Crystal	Symmetry	Functional	Formation energy [eV/atom]
In3AlP3As	Pmm2	DFT-HSE06	-0.41
Cs1 Na1 Se4 Y2	#187	DFT-r2SCAN	-2.01
As1 C2 Sb1 Ta4	#187	DFT-r2SCAN	-0.54
In1 La3 Mg2	#65	SG4	-0.25